| crystal | symmetry | case | functional | remark | result |
|---|---|---|---|---|---|
| YAG (Y3Al5O12) | Ia-3d | Li on Al's site, on the 24d site with 4 O neighbours at a mean 1.77 Å, in the growth that favours it most, with chemical potentials relative to the elements of -2.83 eV for Li and -6.85 eV for Al | r2SCAN with HSE06 band edges | not checked against measurements | ΔEf(q = -2) with the Fermi energy at the VBM 7.00 eV; defect formation energy with EF halfway between the VBM and CBM 0.75 eV |
| gallium-doped ZrO₂, antipolar orthorhombic phase (Pbca), 6.25% of cation sites doped, 1.56% of oxygen sites vacant as compensation | - | epitaxially strained to the (001) plane of the polar phase at +3% biaxial strain, in its own lowest-energy orientation, single Zr₃₀Ga₂O₆₃ SQS | HSE06 on r2SCAN+rVV10 geometries | not checked against measurements; the polar phase is strongly distorted | relative energy (polar Pca2_1 film = 0) 18.5 meV per formula unit |
| amorphous In-Zn oxide (In:Zn = 1:3) | - | Zn atom (bonded to 4 O and 1 H; to 4 O without the defect; 1.74 Å from the defect) at an O vacancy holding two H (charge +2; as one H on metal and a hydroxyl; the missing O was bonded to 3 In and 1 Zn; nearest metals Zn at 1.7 Å, In at 2.0 Å, In at 2.6 Å, In at 3.0 Å and In at 3.6 Å) | HSE06 on r2SCAN geometries | such values missed their lab check; a learned potential made the glass | ⁶⁷Zn quadrupolar coupling constant C_Q 21.6 MHz |
| amorphous Ga-Zn oxide (Ga:Zn = 2:1) | - | O atom (neighbours Ga at 1.81 Å (which has 4 O), Ga at 1.84 Å (4 O), Zn at 2.04 Å (4 O)), defect-free, quenched sample 1, 1 eV broadening, energy scale calibrated to ZnO's measured peak | r2SCAN with a full core hole | not checked against measurements; a learned potential made the glass | absolute height of the 1st of 2 peaks in the oxygen K-edge absorption spectrum 1.30 Mb; peak absorption cross section at the oxygen K edge (2nd peak out of 2) 0.40 Mb |